Simulation summary

When the (001) facet of HfIrPt in Pnma is calculated with r2SCAN meta-GGA, the workfunction is 3.84 eV.